Computed values

cubic CoSi (cobalt silicide) (space group P213), N atoms randomly occupying interstitial sites, c = 6.2/100 per lattice site, FM starting guess / r2SCAN on PBEsol geometries (remark: this functional tends to overestimate metals' moments) / density of states at the Fermi level: 0.28 states/(eV atom)
tetragonal Al3Ti intermetallic (space group I4/mmm), unsupported nanowire of diameter 0.86 nm with its axis along [110], made, D022, Al15Ti5 per repeat unit, i.e. 20 atoms / PBEsol on rescaled r2SCAN geometries / density of states at the Fermi level: 0.777 states/(eV atom)
cubic TiN (titanium nitride) (space group Fm-3m), unsupported nanowire of diameter 1.84 nm with its axis along [110], made, Ti42N42 per period, 84 atoms in total / PBEsol on rescaled r2SCAN geometries / density of states at the Fermi level: 0.419 states/(eV atom)
tetragonal Os2Al3 intermetallic (space group I4/mmm), freestanding 3.09 nm (101) film, 51 atomic planes thick, aluminum outermost on each side, initially 0.59 Å from the aluminum plane beneath / PBEsol + non-self-consistent spin-orbit coupling on rescaled r2SCAN geometries (remark: functionals differ widely on its moments; run without spin, though it may be magnetic) / density of states at the Fermi level: 0.397 states/(eV atom)
Al3Hf (space group I4/mmm), free-standing 3.05 nm thick (112) film, D022 structure, 13 atomic layers / PBEsol + non-self-consistent spin-orbit coupling on rescaled r2SCAN geometries / density of states at the Fermi level: 0.360 states/(eV atom)
trigonal Ni2Al3 intermetallic (space group P-3m1), freestanding 0.8 nm (11-20) film, number of atomic layers N = 4 / DFT (r2SCAN) / density of states at the Fermi level: 0.368 states/(eV atom)
Ti60Al15C25 in the amorphous state, amorphized by a melt-quench cycle / DFT (PBEsol) (remark: some light atoms bonded to each other; a learned potential made the glass) / density of states at the Fermi level: 0.83 states/(eV atom)
cubic Rh (space group Fm-3m), randomly distributed W_Rh substitutional defects, defect-to-lattice-site ratio 5.8:100 / r2SCAN on PBEsol geometries / density of states at the Fermi level: 1.1 states/(eV atom)
trigonal Cu2Al3 intermetallic (space group P-3m1), unsupported nanowire of diameter 1.22 nm with its axis along [0001], made, Al24Cu16 per period, 40 atoms in total / PBEsol on rescaled r2SCAN geometries / density of states at the Fermi level: 0.455 states/(eV atom)
hexagonal Ti (space group P63/mmc), freestanding 1.11 nm (10-11) film, 10 atomic layers thick, outermost Ti layer on each side 0.37 Å from the subsurface layer before relaxation / RPBE on rescaled r2SCAN geometries (remark: functionals differ widely on its moments) / density of states at the Fermi level: 1.17 states/(eV atom)
cubic PtAl intermetallic (space group P213), freestanding 1.22 nm (100) film, 10 atomic planes, top and bottom both Al/Pt-terminated, each 0.92 Å from the next Al/Pt layer inward as cut, ordered overlayer of 4.2 Cl adatoms per nm² on the upper surface / RPBE on rescaled r2SCAN geometries / electronic density of states D(E_F) per atom of the conducting material: 0.238 states/(eV atom)
trigonal Ta2N (tantalum nitride) (space group P-3m1), freestanding 0.44 nm (10-10) film, 5 atomic planes thick, tantalum outermost on each side, initially 0.89 Å from the tantalum plane beneath / RPBE on rescaled r2SCAN geometries / density of states at the Fermi level: 1.05 states/(eV atom)